Computed values

Sr2Cu(OH)6 (P2_1/c)
functional: DFT (r2SCAN)
remark: the magnetic order is undecided
largest site-resolved magnetic moment: 0.68 μ_B
spontaneous magnetization: 0.00 T
E(lowest non-FM order) − E(FM): 0.0 meV per magnetic atom

Bi (Im-3m)
functional: r²SCAN+rVV10
total magnetic moment per atom: 0.0 Bohr magnetons per atom

CrO(AsO4) (Cc)
functional: DFT (r2SCAN)
total magnetic moment per atom: 0.0 Bohr magnetons per atom

BaInSn (P6_3/mmc)
functional: DFT (r2SCAN)
volume: 35 Å^3/atom

CsInSn2Te6 (P1)
functional: DFT-PBEsol
bulk modulus (K): 15 GPa
modulus of rigidity: 8 GPa
E: 20 GPa

Ti4CoBi2 (I4/mcm)
functional: DFT (r2SCAN)
theoretical density: 8.21 g/cc
energy above the convex hull of competing phases: -35 meV per atom
E_coh: 4.33 eV atom⁻¹
N(E_F): 0.38 per eV per atom

ordered Mg0.5Cd0.5SiAs2 (I-4)
functional: HSEsol
calculated direct band gap: 1.80 eV
theoretical density: 4.42 g/cc
energy above the convex hull of competing phases: -2 meV per atom

BaZr2N2Se2 (Immm)
functional: DFT (r2SCAN)
volume: 21 Å^3/atom

In2ThBr6 (C2/c)
functional: r²SCAN+rVV10
volume: 32 Å^3/atom

Ba2HfMoO6 (P4/mmm)
functional: DFT (r2SCAN)
largest site-resolved magnetic moment: 1.05 μ_B
spontaneous magnetization: 0.00 T
spin polarization ratio at the Fermi energy (absolute value): 0.0 %
E(lowest non-FM order) − E(FM): -16 meV per magnetic atom

β-NaFeO2
functional: r²SCAN+U
calculated band gap E_g: 3.6 eV

Mn3O2(SO4)2 (P-1)
functional: DFT (r2SCAN)
calculated direct band gap: 0.49 eV